Mn5ZnGa4 (No. 123) by WC → density of states N(E) averaged over approximately EF ± 0.4 eV 0.568 states/eV per atom, spin polarisation near the Fermi level -29.06 %, highest spin moment of any atom 2.480 Bohr magnetons
UPd5Al2 (No. 69) by DFT-PBEsol → density of states N(E) averaged over approximately EF ± 0.4 eV 0.991 states/eV per atom, spin polarisation near the Fermi level 74.13 %, highest spin moment of any atom 1.882 Bohr magnetons
Ca2ZnNAs (P4/mmm), Si substituting for As, 1 in 6 by r2SCAN+SOC → density of states N(E) averaged over approximately EF ± 0.4 eV 0.114 states/eV per atom
TiCu2Al (No. 99), neutral copper vacancy (VCu) (next to 1 Al, 4 Cu and 4 Ti), supercell of 48 atoms by DFT-PBEsol → density of states N(E) averaged over approximately EF ± 0.4 eV 0.485 states/eV per atom
BaCaMgAu2 (No. 119), cadmium replacing magnesium (CdMg), on 1 of 5 sublattice sites by vdW-DF2 → density of states N(E) averaged over approximately EF ± 0.4 eV 0.622 states/eV per atom
Ti2InAl (P4/mmm), Nb substituting for Ti, 1 in 16 by optPBE-vdW → density of states N(E) averaged over approximately EF ± 0.4 eV 0.800 states/eV per atom
Sn3Bi6Sb2As (No. 12) by optPBE-vdW → density of states N(E) averaged over approximately EF ± 0.4 eV 0.587 states/eV per atom
BaZnIn6 (P4/mmm), neutral Ba interstitial, 32-atom cell by HSE12s → density of states N(E) averaged over approximately EF ± 0.4 eV 0.295 states/eV per atom
V3Mo5 (No. 123), tungsten replacing vanadium (W_V) (site 1 of 2), on 1 of 12 sublattice sites by DFT-HSE06 → density of states N(E) averaged over approximately EF ± 0.4 eV 0.445 states/eV per atom
IrAg2CuAl4 (P3m1) by HSE03 → density of states N(E) averaged over approximately EF ± 0.4 eV 0.221 states/eV per atom
LaYPS (R3m), neutral Y interstitial, 52-atom cell by OFR2 → density of states N(E) averaged over approximately EF ± 0.4 eV 0.405 states/eV per atom
AlB2-type ScZn2, neutral zinc on the scandium site (ZnSc), supercell of 36 atoms by DFT-HSE06 → density of states N(E) averaged over approximately EF ± 0.4 eV 0.439 states/eV per atom
HfPdCu (No. 129) by DFT-HSE06 → density of states N(E) averaged over approximately EF ± 0.4 eV 0.262 states/eV per atom
In4Sb3Se (No. 121), tungsten replacing antimony (WSb) (site 2 of 2), on 1 of 12 sublattice sites by DFT-r2SCAN → density of states N(E) averaged over approximately EF ± 0.4 eV 0.282 states/eV per atom
ScCuGa2 (P4/mmm), Hf substituting for Sc, 1 in 8 by DFT-PBEsol → density of states N(E) averaged over approximately EF ± 0.4 eV 0.467 states/eV per atom
Sc4GeSe3 (No. 139) by DFT-HSE06 → density of states N(E) averaged over approximately EF ± 0.4 eV 0.332 states/eV per atom